[r2SCAN+rVV10] Ge(111) with a monolayer of H (one on each outermost Ge atom), etch step (*Ge)SiH2F + H2O(g) → *GeH + SiH2F(OH)(g) (H2O breaking the last Si-Ge back bond), 1.25 nm² cell (remark: so low a frequency is only rough): lower bound on the wavenumber of the unstable (imaginary) mode at the TS = 104 cm-1
[r2SCAN+rVV10] Si(110) surface with all other sites capped by H, band of the Si-Si stretch of SiH2 bonded to two Si (mixed with the Si-Si stretch of SiH3 bonded to Si; motion of the slab's own bonds; one mode per cell) at the reacting site before the step Si2H5* → SiH* + SiH4(g) (at two bonded surface atoms (Si-Si2H5 and Si-H)), 1.3 nm² cell: mean length of the bonds involved in the stretch = 2.353 Å, bond-parallel Cartesian force constant k∥ between the two bonded atoms = 8.2 eV/Å²
[HSE06 on r2SCAN geometries] low-density amorphous InGaZnO4 (5.24 g/cm³), O atom (bonded to 1 Ga and 2 Zn at 1.80 to 1.92 Å), defect-free, quenched sample 8 (remark: such values missed their lab check; a learned potential made the glass): electric quadrupole coupling constant C_Q of the O-17 nucleus = -4.47 MHz
[r2SCAN ΔSCF on r2SCAN+rVV10 geometries] dried amorphous SiO2, with strained, exposed Si and 1.4 free OH per nm², N atom (bonded to H and 2 C) of intact adsorbed imidazole, coverage 0.69 per nm² (remark: not checked against measurements; one small patch, and a learned potential made the glass; the surface is metastable, as it has a lower form): core-level N 1s binding-energy shift (relative to N bonded to H and 2 C in gaseous imidazole) = 1.80 eV, initial-state part of the N 1s shift (relative to N bonded to H and 2 C in gaseous imidazole) = 2.53 eV, final-state (screening) part of the N 1s shift (relative to N bonded to H and 2 C in gaseous imidazole) = -0.73 eV
[scalar-relativistic r2SCAN] two-atom system of uncharged He and Cr in free space, lowest electronic state found, relative to the separate atoms (remark: not checked against measurements): pair interaction energy at an interatomic distance of 0.25 Å = 742.2 eV, pair interaction energy at an interatomic distance of 0.3 Å = 493.4 eV, pair interaction energy at an interatomic distance of 0.35 Å = 337.6 eV, pair interaction energy at an interatomic distance of 0.4 Å = 237.7 eV, pair interaction energy at an interatomic distance of 0.45 Å = 172.2 eV, pair interaction energy at an interatomic distance of 0.5 Å = 128.0 eV
[PBEsol ΔSCF on r2SCAN geometries] bixbyite In2O3 (Ia-3), indium-site silver (Ag_In), charge 0, on the In site with 6 O at 2.13 to 2.23 Å, atom: O with 3 In at 2.06 to 2.13 Å and 1 Ag at 2.53 Å, 2.5 Å from the defect (remark: such values missed their lab check): binding-energy shift of the O 1s photoemission peak from its position in the defect-free material = -0.58 eV
[HSE06 on r2SCAN geometries] amorphous 1:1:4 indium-gallium-zinc oxide, O atom (bonded to 2 In and 2 Zn; 3.06 Å from the defect) at an O vacancy (charge +2; the missing O was bonded to 1 In and 3 Zn; nearest metals In at 1.6 Å, Zn at 2.5 Å, Zn at 2.5 Å, Zn at 2.7 Å and Ga at 3.0 Å) (remark: such values missed their lab check; a learned potential made the glass): electric quadrupole coupling constant C_Q of the O-17 nucleus = -2.98 MHz
[harmonic transition-state theory on optB88-vdW//rev-vdW-DF2] reaction RuO(Cp)* → RuO* + (Cp)* on Ru(0001) (remark: the same calculation in rev-vdW-DF2 missed its lab check on barriers; only an estimate, as no saddle converged): log10 k_fwd (s⁻¹) at 200 °C = 4.8, log10 k_fwd (s⁻¹) at 300 °C = 6.1, log10 k_fwd (s⁻¹) at 400 °C = 7.1, log10 of the reverse rate constant in s⁻¹ at 300 °C, per site at unit coverages = 4.4
[LAK on r2SCAN geometries] amorphous In-Ga-Zn oxide (In:Ga:Zn = 4:1:1), O atom (bonded to 1 In, 1 Ga and 2 Zn at 1.92 to 2.18 Å), defect-free, quenched sample 3 (remark: such values missed their lab check; a learned potential made the glass): electric quadrupole coupling constant C_Q of the O-17 nucleus = -1.80 MHz
[r²SCAN] GaAs (F-43m), vacant As site at the Ga-core 90° Shockley partial dislocation, Burgers vector 1/6⟨112⟩, line along ⟨110⟩, glide plane (111), core structure: glide set, with the double-period reconstruction, one defect per 16.0 Å of line (remark: not checked against measurements): Fermi level above the bulk VBM at which the defect in the bulk changes between charge states +1 and -1 = 0.57 eV, Fermi level above the bulk VBM at which the defect in the bulk changes between charge states -1 and -3 = 0.81 eV
[r2SCAN with HSE06 band edges] Si2CN4 (Aea2), hydrogen in an interstitial position (H_i) (remark: a lower state may be missing; the host's gap may be too narrow): transition level ε(+/-) measured from the VBM = 2.78 eV, transition level ε(+/-) measured down from the CBM = 3.00 eV
[r2SCAN+rVV10] t-HfO2 (100) slab in vacuum (P42/nmc, 8 cation layers), indexed on a 3.6 × 3.6 × 5.2 Å cell, with 3 HF taken up on each face per 37 Å² cell (remark: not checked against measurements): E(parent bulk) − E(monoclinic P21/c bulk) = 127.8 meV per cation
[B2GP-PLYP-D3(BJ)//ωB97X-D3(BJ)] gas-phase dissociative ionization e⁻ + SnCl2(NMe3) → SnCl2 + NMe3⁺ + 2 e⁻ (remark: not checked against measurements): thermochemical threshold at 0 K = 8.94 eV
[r²SCAN] B2 NiAl (Pm-3m), nickel-site ruthenium (Ru_Ni) (remark: not checked against measurements): Ω_rel = 3.7 Å³, dE_f/dε for biaxial strain in the (001) plane, tension positive = -29 meV/%, strain derivative of the defect formation energy under uniaxial tension along [100] = -9 meV/%
[r²SCAN] O-deficient site (V_O) with added H close to the a-SiO2/a-InGaZnO4 interface, 5.6 Å into the amorphous SiO2 from interface 1 (remark: one site in one model; not checked against measurements): energy gain on capture of a free H atom (positive if bound) without change of the charge state +1 = 4.26 eV, detachment energy of hydrogen as a free atom when the Fermi level lies at the conduction band edge of amorphous InGaZnO4 = 3.35 eV
[rev-vdW-DF2] surface-bound CH3 on the (111) facet of molybdenum, 1.2 nm² cell (remark: at best metastable in rev-vdW-DF2): φ (coverage 11.6 nm⁻²) = 4.35 eV, adsorbate Bader charge, averaged over the adlayer, at 11.6 adsorbates/nm² = -0.46 e
[ωB97X-D3(BJ)] transition state for the gas-phase reaction of SiCl3(CH2CH2CH3) with Si(OOH)(OSiH3)3 to give Si(OSiH3)3(OOSiCl2(CH2CH2CH3)) and HCl, singlet path; second reactant: a molecular model of a hydroperoxide; surface modeled: silica: r_Si–Cl (breaking bond) = 2.55 Å, order of the breaking silicon-chlorine bond from Mayer analysis = 0.53, r_H–O (breaking bond) = 1.05 Å, order of the breaking hydrogen-oxygen bond from Mayer analysis = 0.67, r(Si–O) for the bond being formed = 1.83 Å, Mayer bond order of the forming Si-O bond = 0.74
[DD-PBE0 on HSE06 geometries] beta-Si3N4 (P6_3/m), magnesium–vacancy complex (Mg_Si–Vac_N), charge -2, spin 1/2, on the N site with 3 Si at a mean 1.73 Å, about Cs symmetry, nucleus: Mg with 3 N at 1.99 to 2.00 Å, part of the defect, 2.72 Å from the atom with the most spin: ²⁵Mg nuclear quadrupole coupling constant = 3.13 MHz, site spin magnetisation (Voronoi-cell integration) = 0.082 electrons
[PBEsol on HSE06 geometries] 4H-SiC, vacancy–fluorine complex (Vac_Si–F_i), 4H polytype, charge -1, spin 1, on the hexagonal site of Si, about Cs symmetry, nucleus: Si with 4 C at 1.82 to 1.90 Å, 1.82 Å from the atom with the most spin: site spin magnetisation (Voronoi-cell integration) = 0.012 electrons
[r²SCAN] O vacancy near the o-Hf0.5Zr0.5O2(100)/a-SiO2 interface, 3.0 Å into the amorphous SiO2 from interface 1, at a site bonded to 2 Si (remark: one site in one model; the same calculation in HSE06 missed its lab check): effective U for charge state +1 = -0.67 eV
[r²SCAN] polar orthorhombic (Pca21) HfO2 with Gd on 12.5% of the cation sites, Ti on 6.25% of the cation sites and compensating vacancies on 3.12% of the O sites, stress-free, one quasi-random Hf26Gd4Ti2O62 cell, single domain, axis 1 the long one and 3 along the polarization as counted from fluorite (remark: not checked against measurements; the polar phase is strongly distorted): C44 = 78 GPa, C55 = 68 GPa, C66 = 90 GPa
[DD-PBE0 + transition-state theory with r2SCAN prefactors] an O vacancy in amorphous Ga-Zn oxide (Ga:Zn = 1:5), 150-atom sample no. 2 (remark: a learned potential made the glass; not checked against measurements): log D (base 10, D in cm²/s) at 100 °C with EF pinned at the CBM and trapping in the 0 charge state = -41.5, log D (base 10, D in cm²/s) at 200 °C with EF pinned at the CBM and trapping in the 0 charge state = -33.0, log D (base 10, D in cm²/s) at 300 °C with EF pinned at the CBM and trapping in the 0 charge state = -27.4, log D (base 10, D in cm²/s) at 400 °C with EF pinned at the CBM and trapping in the 0 charge state = -23.4
[r2SCAN+rVV10] hydrogenated amorphous silicon nitride (SiN:H) with 20% H (modelled as Si44N62H26), reaction Si-N + NH3 → Si-NH2 + H-N of one molecule with one Si-N bond, at one 1.75 Å bond picked as typical, with the attacked Si bonded to 4 N, and the leaving N to 3 Si at angles of 116° and 125° to the bond, at the transition state (remark: the glass is a bond-switching model; the attacked bond doesn't fully break): imaginary normal-mode frequency with the remainder of the glass matrix immobilized = 1401 cm-1, distance of the departing nitrogen atom from the attacked silicon atom = 1.89 Å, Si–N distance (attacked atom to the molecule's N) = 2.00 Å, d(N_molecule–H_transferred) = 1.44 Å, distance of the transferred hydrogen atom from the leaving nitrogen atom = 1.25 Å
[HSE06 on r2SCAN geometries] non-crystalline In-Zn oxide of metal composition In:Zn = 1:1, O atom (bonded to 4 In at 2.13 to 2.43 Å), defect-free, quenched sample 4 (remark: such values missed their lab check; a learned potential made the glass): electric quadrupole coupling constant C_Q of the O-17 nucleus = -2.76 MHz